First-principles data

* O vacancy in low-density a-InGaZnO₄ (density 5.24 g/cm³), 168-atom sample no. 5: DFT-r2SCAN (remark: a learned potential made the glass; not checked against measurements; corrected for the glass's own relaxation) long-range migration barrier from the deepest site (charge +2) 2.04 eV
* H interstitial in amorphous In-Ga-Zn-O (In:Ga:Zn = 1:3:2), 168-atom sample no. 8: DFT-HSE06 (remark: a learned potential made the glass; the activation energy is too high, to judge by measurements) long-range migration barrier from the deepest site (charge +1) 1.24 eV
* O-site vacancy in amorphous quaternary In–Ga–Zn–O, In:Ga:Zn = 1:3:6, 154-atom sample no. 4: DFT-HSE06 (remark: a learned potential made the glass; not checked against measurements; corrected for the glass's own relaxation) long-range migration barrier from the deepest site (charge +2) 1.18 eV
* an O vacancy in amorphous Ga-Zn oxide (Ga:Zn = 1:2), 156-atom sample no. 5: DFT-HSE06 (remark: a learned potential made the glass; not checked against measurements) long-range migration barrier from the deepest site (charge +2) 1.60 eV